Calculated properties

Hf2Zr4MnSn2 (Amm2) | HISS | density of states within about 0.2 eV of the Fermi level: 0.538 states/eV per atom